Calculated properties

| Compound | Case | Method | Remark | Base-10 logarithm of the per-site rate (s⁻¹, per free site) of barrier crossing from the gas at 1 Torr and 100 °C | Base-10 logarithm of the per-site rate (s⁻¹, per free site) of barrier crossing from the gas at 1 Torr and 200 °C | Base-10 logarithm of the per-site rate (s⁻¹, per free site) of barrier crossing from the gas at 1 Torr and 300 °C | Base-10 logarithm of the per-site rate (s⁻¹, per free site) of barrier crossing from the gas at 1 Torr and 400 °C |
|---|---|---|---|---|---|---|---|
| α-cristobalite SiO2(101) with 4.9 Q3 silanols (single Si-OH) per nm² | reaction O-SiHMe(OEt)* + O3 → O-SiMe(OEt)(OOOH)* (oxidant's insertion; following O-H* + SiHMe(OEt)2 → O-SiHMe(OEt)* + EtOH; the grafted Si is bonded to one O of the surface), 1.63 nm² cell | transition-state theory on RPBE//r²SCAN+rVV10 | not checked against measurements; one determinant describes ozone poorly | -1.5 | -0.8 | -0.3 | 0.0 |